Calculated properties

When Ru at the Σ5 (310)[001] symmetric tilt grain boundary in bcc W (substituting for W 2.1 Å from the boundary plane, one solute atom per 0.79 nm²) is calculated with DFT (r2SCAN) (remark: this method missed its lab check), the dopant or impurity segregation energy, bulk W substitutional site as zero (negative if trapped) is -0.62 eV.